Al4Mg2Sr3 (010) surface in #12, film thickness 7.2 Å | PBEsol | mean distance to the nearest neighbour 2.885 Å | distance between the film's outermost nuclei 6.657 Å | shortest distance between two atoms 2.553 Å
CuMgP in #186 | LDA | computed smallest direct gap 0.369 eV
Rh2CaGeP in #107 | BEEF-vdW | volume 17.3 Å³ per atom
lanthanum(III) iodide (LaI3) in #63, 2D form, number of layers: 1 | rVV10 | ionization potential 6.08 eV
Ru5W (10-10) surface in #189, film thickness 4.1 Å | PBEsol | surface energy 3.49 J/m²
W5Ag3 in Immm, (100) surface, 5.0 Å film | SevenNet-l3i5 (machine-learned potential) (remark: doubtful: the cell's symmetry or starting geometry may have kept it from a lower structure) | surface energy 3.52 J/m²
CuMoO4-III in P-1, V substituting for Cu, 1 in 4 | r2SCAN (remark: not the ground state) | density of states within about 0.4 eV of the Fermi level 0.231 states/eV per atom | net spin moment of the cell 0.000 μB | largest spin moment on one atom 0.916 μB
Co4Ga3Sn in R-3m | r²SCAN+rVV10 | density of states within about 0.4 eV of the Fermi level 0.402 states/eV per atom | spin polarisation near the Fermi level 11.07 % | largest spin moment on one atom 0.826 μB
InAl2GaAs2Sb2 in Cm | N12 | hole mass (harmonic mean over directions) 0.144 m_e | shear modulus (Hill average) 31.61 GPa | Young's modulus (Hill average) 79.92 GPa | highest zone-centre vibration of the computed cell 328.2 cm⁻¹ | Poisson's ratio (Hill average) 0.264 | Vickers hardness (empirical estimate) 4.774 GPa
Pd6ZrLa in #123, neutral palladium-site vacancy (next to 8 Pd and 4 Zr), 32-atom cell, chemical potentials of the pure elements | PET-OMAD-S (machine-learned potential) | defect formation energy 2.31 eV
InY2P (11-20) surface in #166, film thickness 3.9 Å | r²SCAN+SOC (remark: doubtful) | density of states within about 0.2 eV of the Fermi level 0.672 states/eV per atom
CdZn3O4 in Pm, Ag substituting for Cd (site 2 of 2), 1 in 4 | PBEsol | net spin moment of the cell 1 μB | largest spin moment on one atom 0.272 μB
ZrAuZn2 in Fm-3m, (110) surface, 6.7 Å film | r2SCAN | computed band gap 0.00 eV
ZnCu6Pt in #123, neutral platinum-site vacancy, 32-atom cell, chemical potentials of the pure elements | r²SCAN+D3(BJ)-ATM+SOC (remark: doubtful: it includes the strain energy of another functional's geometry) | defect formation energy 2.19 eV
Ag2B2MnO6 in #148, boron-site germanium, on 1 of 8 sublattice sites | vdW-DF-cx | net spin moment of the cell 13 μB | largest spin moment on one atom 3.607 μB
RhIr2, (001)-cut slab, around 11 Å in thickness | r2SCAN | computed band gap 0.00 eV